DFT results

compound, space group, system, theory, remark, result
Pt5Se6Te4, P3m1, +0.75% uniaxial strain along [11-20], r²SCAN+D3(BJ), without LO-TO splitting, top zone-centre optical mode 208 1/cm
MgHfO3 (magnesium hafnate), "R-3, rhombohedral", -, DFT (r2SCAN), -, m_e* 2.13 m0
NaCaScF6, P3, -, SevenNet-0 (machine-learned potential), without LO-TO splitting, top zone-centre optical mode 421 1/cm
W8Hg, I4/mmm, -, PET-MAD-S 1.6 (machine-learned potential), -, isotropic shear modulus μ (Hill approximation) 96.17 GPa; polycrystalline Young's modulus (Hill) 254.5 GPa; single-crystal elastic constant C11 311.3 GPa; single-crystal elastic constant C12 221.9 GPa; single-crystal elastic constant C13 168.9 GPa; single-crystal elastic constant C33 419.7 GPa